First-principles data

- PtNa3H4 [Cmcm, orthorhombic]: r²SCAN elastic tensor component C44 10.3 GPa, elastic tensor component C55 9.7 GPa, elastic tensor component C66 16.7 GPa